IrCoNi2Al4 (Pmm2) | PBEsol+DMFT | computed band gap: 0.0 eV
beta-SnS (Cmcm) | vdW-DF-cx | computed band gap: 0.2 eV [expt.: SnS (orthorhombic, Pnma): band gap = 1.08 eV (single crystal, 300 K, indirect, optical absorption)]
CsScMnI6 (cesium scandium manganese iodide) (P312), under biaxial strain of +3% in the (0001) plane | DFT (PBEsol) | computed band gap: 1.6 eV
CsRbAgBi (Amm2) | hybrid DFT (HSE06) | computed band gap: 1.2 eV
C22H18O2 (P-1), at 1 gigapascals | rVV10 | computed band gap: 1.9 eV
Mg2CdZnS4 (P3m1), -1.2% biaxial strain in the (0001) plane | GW (G₀W₀@r2SCAN) | computed band gap: 3.3 eV
Co4Al3Si (cobalt aluminum silicide) (R3), shear strain of +3.6% between the [1-100] and [0001] directions | MS-B86bl | computed band gap: 0.0 eV
In7PAs4Sb2 (R3m) | DFT (PBEsol) | computed band gap: 0.0 eV
Ga4Al2AsSb5 (C2) | M06-2X | computed band gap: 3.3 eV
Sr2ZnBN3 (P4/mmm) | sX-LDA | computed band gap: 0.0 eV
FeSi2 (iron silicide) (C2/m) | HISS (remark: doubtful) | computed band gap: 0.9 eV [expt.: FeSi2 (β, Cmce): band gap = 0.85 eV (direct)]
Sc2AlGaN4 (scandium aluminum gallium nitride) (Pm), at 10 gigapascals | DFT (LDA) | computed band gap: 1.5 eV